Al2InGaSb4 [P-42m] by LDA (remark: doubtful: it includes the strain energy of another functional's geometry) → enthalpy of mixing ΔH<sub>mix</sub> from the P-43m end members Al<sub>3</sub>InSb<sub>4</sub> and InGa<sub>3</sub>Sb<sub>4</sub> 3.132 meV/atom